DFT results

Calculations on Sr<sub>2</sub>BN<sub>2</sub>Cl in Pnma, no. 62 with r2SCAN yield an electronic permittivity by r2SCAN of 3.36.

With r2SCAN, we obtain for Sr4SeS3 in C2/m an electronic permittivity by r2SCAN of 4.38.

With r2SCAN, we obtain for BeCdGe<sub>2</sub>As<sub>4</sub> in I-4, no. 82 an electronic permittivity by r2SCAN of 13.08.

Calculations on YBO<sub>3</sub> in Pnma, no. 62 with r2SCAN yield an electronic permittivity by r2SCAN of 3.50.

With r2SCAN, we obtain for Ag<sub>4</sub>Hg<sub>3</sub>Sn<sub>2</sub>Se<sub>9</sub> in P1, no. 1 an electronic permittivity by r2SCAN of 9.30.

With r2SCAN, we obtain for AgCuI2 in I-42d an electronic permittivity by r2SCAN of 5.31.

With r2SCAN, we obtain for Cs<sub>2</sub>SnO<sub>2</sub> in P-1, no. 2 an electronic permittivity by r2SCAN of 3.65.